Calculated properties

Within r2SCAN, the (40$\bar{1}$) face of V$_{4}$Rh intermetallic [C2/m] is found to have a surface energy of 2.78 J/m².